Computed values

r²SCAN+rVV10 predicts that Cs2Bi2PuS6 (C2/m) has a 5p orbital population per Cs atom (occupied states) of 6.0, an occupied Cs 5p band center relative to the valence band maximum of -8.24 eV, a 6s orbital population per Bi atom (occupied states) of 2.0, an occupied Bi 6s band center relative to the valence band maximum of -9.62 eV, a 6p orbital population per Bi atom (occupied states) of 2.1 and a 6d orbital population per Pu atom (occupied states) of 2.4.
DFT-r2SCAN gives Zr2Ta4C3As3 (C2/c) an average Bader volume of Zr of 12.2 Å^3, an average Bader volume of Ta of 12.9 Å^3, an average Bader volume of C of 12.8 Å^3 and an average Bader volume of As of 21.1 Å^3.